Crystal  System  Theory  Remark  Result
amorphous indium-zinc oxide (1:5 In:Zn)  Zn atom (bonded to 4 O; 2.53 Å from the defect) at an O vacancy (charge +2; the missing O was bonded to 1 In and 3 Zn; nearest metals Zn at 1.7 Å, Zn at 1.9 Å, Zn at 2.5 Å, In at 2.7 Å and Zn at 3.3 Å)  r²SCAN  such values missed their lab check; a learned potential made the glass; includes a lasting rearrangement of the glass  ⁶⁷Zn quadrupole coupling constant (C_Q) 13.6 MHz; EFG asymmetry parameter η 0.88
amorphous gallium-zinc oxide (1:2 Ga:Zn)  Zn atom (bonded to 5 O at 1.94 to 2.43 Å), defect-free, melt-quenched sample 6  r²SCAN  such values missed their lab check; a learned potential made the glass  ⁶⁷Zn quadrupole coupling constant (C_Q) 15.4 MHz; EFG asymmetry parameter η 0.87
amorphous Ga-Zn oxide (Ga:Zn = 1:1)  Zn atom (bonded to 4 O; 3.96 Å from the defect) at an O vacancy holding one H (charge +1; as H on metal; the missing O was bonded to 2 Ga and 2 Zn; nearest metals Ga at 1.8 Å, Ga at 2.1 Å, Zn at 2.4 Å, Zn at 2.4 Å and Zn at 3.5 Å)  HSE06 on r2SCAN geometries  such values missed their lab check; a learned potential made the glass  ⁶⁷Zn quadrupole coupling constant (C_Q) 14.0 MHz
amorphous indium-zinc oxide (1:1 In:Zn)  Zn atom (bonded to 4 O at 1.94 to 2.02 Å), defect-free, melt-quenched sample 6  r²SCAN  such values missed their lab check; a learned potential made the glass  ⁶⁷Zn quadrupole coupling constant (C_Q) 19.2 MHz; EFG asymmetry parameter η 0.28